Ga2YZn2 (#129); HSE12s; density of states within about 0.2 eV of the Fermi energy: 0.205 states/eV per atom
BCr2Pt6, film with its surfaces parallel to the (111) planes, roughly 14 angstroms thick, using the ordered phase's crystallographic axes, outermost chromium atoms replaced by vanadium; hybrid DFT (HSE06); work function Φ: 5.6 eV
rubidium chloride (RbCl) (#160), Ba on the Rb site (site 1 of 2), 1-in-14 replacement; PET-OMat-S (machine-learned potential); ΔE_sub: 0.1 eV
Ca2IrLa (#62); PET-MAD-S 1.6 (machine-learned potential); lowest zone-centre optic mode frequency (negative when imaginary): 35.48 cm^-1
Ge2MoW (#187); hybrid DFT (HSE06); computed energy gap: 0.0 eV
As4Ga2Sr3 (#15), La on the Sr site (6-fold site), 1-in-12 replacement; DFT (PBEsol); ΔE_sub: 0.2 eV
In2NNi6 (#225); RPA@r2SCAN; enthalpy of formation: -0.1 eV atom⁻¹
As4Be2GeSn (#82), Ga on the Ge site, 1-in-4 replacement; DFT (PBEsol); ΔE_sub: -0.1 eV